When a stack of Al2O3 on In-terminated InP(001) (interface 1, the upper cation-terminated (001) face of InP against Al2O3) is calculated with DFT (r2SCAN) (remark: one small model of the interface; the same calculation in HSE06 missed its lab check), the VBO (VBM of InP minus VBM of amorphous Al2O3) is 1.15 eV and the electron barrier height from the InP CBM to the amorphous Al2O3 CBM is 2.23 eV.
We ran RPBE-D3//r2SCAN+rVV10 on ethylenediamine adsorbed on hydroxylated α-Al2O3(0001), with 15.3 bridging OH per nm² (coverage 0.73 per nm², intact) (remark: not checked against measurements) and found that its adsorption energy E_ads (negative = exothermic) is -0.85 eV.
We ran ωB97M-V/C-PCM//B3LYP-D4 on the reaction H3PO4 + SiH2(OH)(OSiH3) → P(O)(OH)2(OSiH2OH) + SiH3(OH) in aqueous solution (undissociated molecules at 1 mol/L in pure water, no explicit solvent) (remark: checked against only a few measurements) and found that its free energy of reaction ΔGr (T = 25 °C) is 11.9 kJ/mol.
When an inhibitor layer of acetic acid (bound by AcOH → C2H3O2* + ½ H2) on bare ruthenium(0001) (1.57 nm² cell) is calculated with rev-vdW-DF2//r2SCAN+rVV10 (remark: r2SCAN+rVV10 missed its lab check on layers' densities and losses), the mean reaction energy of the molecules added between 0 and 0.6 per nm² is -1.35 eV, the mean reaction energy of the molecules added between 0.6 and 1.3 per nm² is -1.42 eV, the mean reaction energy of the molecules added between 1.3 and 2.5 per nm² is -1.49 eV, the mean reaction energy of the molecules added between 2.5 and 3.2 per nm² is -1.43 eV, the mean reaction energy of the molecules added between 3.2 and 4.4 per nm² is -1.50 eV and the mean reaction energy of the molecules added between 4.4 and 5.1 per nm² is -1.50 eV.